Simulation summary

free-standing Hf<sub>0.5</sub>Zr<sub>0.5</sub>O<sub>2</sub> slab (parent phase: monoclinic P21/c, orientation: (001), cation layers: 6), 2×1 lateral cell, Hf and Zr alternating plane by plane, bare surfaces, 1 Ca on Hf sites and 1 O vacancy per 53 Å² cell, dopants in the second cation layer in from the face with the lower vacuum level before doping by r²SCAN+rVV10 (remark: not checked against measurements) -> mean CN_eff(Ca) 5.0, mean calcium bond length ⟨d⟩ 2.288 Å, mean net atomic charge of Ca from Bader analysis 1.59 e, closest Ca-to-O-vacancy distance 2.26 Å, average change in host bond vectors far from the dopant sites 0.04 Å